According to DFT-PBEsol, a single copper adatom at a close-packed step of Pt(100) has an energy at the step's foot relative to the terrace of -0.133 eV.
At the r2SCAN+rVV10 level, one Bi adatom at the triangular-microfaceted B step of the Ag(111) surface shows an energy at the step's foot relative to the terrace of -0.613 eV.
According to r2SCAN+rVV10, a single Ta adatom at an A step (with a square microfacet) of Al(111) (remark: the adatom is metastable, as it's lower once it enters or rearranges the surface) has an energy at the step's foot relative to the terrace of -1.663 eV.
At the DFT-PBEsol level, a single Ag atom adsorbed at an A-type, square-microfaceted step of Pd(111) shows an energy at the step's foot relative to the terrace of -0.672 eV.